First-principles data

Compound, Case, Method, Remark, "Energy of the transition state less that on the clean surface, both relative to the gas [eV]"
reaction MoCp2Cl2* → MoCpCl2* + (Cp)* on Mo(110) precovered with 14.3 Al per nm², surface cell area 1.75 nm², optB88-vdW//rev-vdW-DF2, "the same calculation in rev-vdW-DF2 missed its lab check on clean surfaces' barriers; the clean surface's value is doubtful; the clean surface was searched harder than the layer; only an estimate, as no saddle converged; it binds differently on the clean surface", 2.32
surface reaction CH3CH(CH3)OH* → CH3CH(CH3)O* + H* on the (0001) face of ruthenium at an initial methylcyclopentadienyl (MeCp) coverage of 1.9 nm⁻², surface cell area 1.59 nm², optB88-vdW//rev-vdW-DF2, the same calculation in rev-vdW-DF2 missed its lab check on clean surfaces' barriers; the clean surface's cell may differ in width, -0.06